Simulation summary

Formula; Space group; System; Theory; Gadolinium isomer shift δIS (rel. to source in SmPd3 matrix) [mm/s]; eQV_zz(Gd) [mm/s]; Principal EFG component Vzz at the Gd site [×10²¹ V/m²]; Electric field gradient asymmetry η at the gadolinium nucleus
CsNa2Gd2(BO3)(PO4)2; Cmcm; 155Gd Mössbauer resonance; r²SCAN; 0.55; 2.19; 4.98; 0.43
GdYV2O8; I-4m2; 155Gd Mössbauer spectrum; r²SCAN; 0.59; 3.36; 7.63; 0.00
RbGdSiSe4; P2_1; 155Gd Mössbauer resonance; r2SCAN+rVV10; 0.57; -3.14; -7.13; 0.72
CsGd2Cu3S5; Cmcm; 155Gd Mössbauer resonance; r²SCAN; 0.54; -1.47; -3.35; 0.95